First-principles data

monoclinic HfO2 in P21/c, Ti_Hf–Lu_Hf pair, charge +1, spin 1, about C1 symmetry, nucleus: O with 2 Hf at 2.13 to 2.21 Å and 1 Lu at 2.30 Å, 5.09 Å from the atom with the most spin by HSE06 -> N_p↑ − N_p↓ in the atom's PAW sphere 0.643 electrons
theta-Al2O3 in C2/m, Ga_Al–F_O pair, charge 0, spin 1/2, on the Al site with 4 O at a mean 1.77 Å and the O site with 3 Al at a mean 1.83 Å, about Cs symmetry, nucleus: O with 3 Al at 1.77 to 1.88 Å, 3.46 Å from the atom with the most spin, mean of 2 alike by HSE06 (remark: this charge is never the stable one) -> N_p↑ − N_p↓ in the atom's PAW sphere 0.003 electrons